Simulation summary

* amorphous In-Ga-Zn oxide (In:Ga:Zn = 1:1:4), O atom (bonded to 1 Ga and 2 Zn at 1.85 to 1.97 Å), defect-free, quenched sample 2: HSE06 on r2SCAN geometries (remark: such values missed their lab check; a learned potential made the glass) C_Q(¹⁷O) 4.62 MHz
* gas-phase SiHBr₃ fragmenting into SiBr₃ and atomic hydrogen: B2GP-PLYP-D3(BJ)//ωB97X-D3(BJ) (remark: not checked against measurements) bond dissociation energy (BDE) at 0 K 3.62 eV